First-principles data

- diamond cubic elemental silicon (Fd$\bar{3}$m), Sn$_{Si}$-Pt$_{Si}$ pair, spin-polarized, total moment 0 μB at charge state +2 and 1 μB at charge state +1: DD-r²SCAN (remark: such values missed their lab check) photon energy of vertical emission on electron capture at charge +2, if radiative 0.98 eV, vertical optical transition energy for hole ionization at q = +2 0.17 eV